Simulation summary

formula, symmetry, method, remark, ΔH_mix relative to CaAsP₂ (P1̄) and SrAsP₂ (P1̄) [meV per atom]
SrCaAs₂P₄, P1, rVV10, doubtful: it includes the strain energy of another functional's geometry, 6.350